Computed values

Q: What does ωB97X-D3(BJ) give for the bimolecular gas-phase exchange YCl3 + Al(C2H5)3 → Y(C2H5)Cl2 + Al(C2H5)2Cl?
A: The Y-Cl distance (reacting bond in the first reactant) is 2.43 Å, the Y-Cl Mayer bond order (reacting bond in the first reactant) is 1.02, the Hirshfeld charge on the Y in the first reactant is 0.87 e, the Al-C distance (reacting bond in the second reactant) is 1.96 Å, the Al-C Mayer bond order (reacting bond in the second reactant) is 1.03 and the Hirshfeld charge on the Al in the second reactant is 0.57 e.